DFT results

diamond-cubic Ge, Pd_Ge defect, at the measured lattice, charge -2, atom: Ge with 1 Pd at 2.37 Å and 3 Ge at 2.42 to 2.49 Å, 2.4 Å from the defect by r²SCAN ΔSCF (remark: such values missed their lab check; the ground state's spin is unsure; one k-point can split like atoms by about 0.3 eV) → change in germanium 2p binding energy from its perfect-crystal value -0.73 eV, initial-state contribution to the Ge 2p core-level shift relative to the perfect crystal -0.60 eV, core-hole screening component of the germanium 2p XPS chemical shift vs. the defect-free crystal -0.13 eV